First-principles data

ωB97M-V//ωB97X-D3(BJ) predicts that the gas-phase dissociation WOI⁻ → WO + I⁻ (remark: not checked against measurements; a ground state's spin is unsure) has a 0 K dissociation energy of 2.02 eV.

ωB97M-V//ωB97X-D3(BJ) gives the gas-phase dissociation PH2(tBu)⁺ → PH(tBu) + H⁺ (remark: not checked against measurements) a 0 K dissociation energy of 8.34 eV.

ωB97M-V//ωB97X-D3(BJ) predicts that the gas-phase dissociation Ru(C2Me2)(CO)3⁻ → Ru(C2Me2)(CO)2⁻ + CO (C2Me2: 2-butyne) (remark: not checked against measurements) has a 0 K dissociation energy of 1.19 eV.

ωB97M-V//ωB97X-D3(BJ) gives anion dissociation (AlH₂Cl⁻ → AlHCl + H⁻, gas phase) (remark: not checked against measurements) a 0 K dissociation energy of 3.33 eV.

ωB97M-V//ωB97X-D3(BJ) gives the reaction MgHCl⁺(g) → MgCl(g) + H⁺(g) (remark: not checked against measurements) a 0 K dissociation energy of 6.04 eV.

ωB97M-V//ωB97X-D3(BJ) predicts that the gas-phase dissociation (CH2SiCl2)2⁺ → C2H3Cl4Si2⁺ (SMILES Cl[Si]1(Cl)[CH][Si](Cl)(Cl)C1) (rearranged) + H (parent molecule: 1,1,3,3-tetrachloro-1,3-disilacyclobutane) (remark: not checked against measurements) has a 0 K dissociation energy of 2.89 eV.

ωB97M-V//ωB97X-D3(BJ) gives gas-phase fragmentation of the POI⁻ anion to PI⁻ and atomic oxygen (remark: not checked against measurements) a 0 K dissociation energy of 6.60 eV.

ωB97M-V//ωB97X-D3(BJ) gives the gas-phase dissociation GeF4(py)⁺ (in loosely held pieces) → GeF4⁺ + pyridine (py: pyridine) (remark: not checked against measurements) a 0 K dissociation energy of 5.72 eV.